At the PBEsol on r2SCAN geometries level, an Co atom inserted into amorphous Al₂SiO₅ (in charge state +3, EF = (E_VBM + E_CBM)/2, averaged over the most favourable site per cell) (remark: not checked against measurements; a learned potential made the glass; charge or spin leaves the guest in some cells; this method may prefer other sites) shows a dissolution energy relative to bulk Co of 5.00 eV and a dissolution energy with respect to a free Co atom of -0.82 eV.